DFT results

* Au2In2Sb (P-3m1), -3% uniaxial strain along [11-20]: r²SCAN (remark: without LO-TO splitting) maximum zone-center phonon frequency (no LO-TO splitting) 142 cm^-1
* MnPtNi4 (Cmmm, orthorhombic): SevenNet-l3i5 (machine-learned potential) formation energy from the elements -0.1 eV atom⁻¹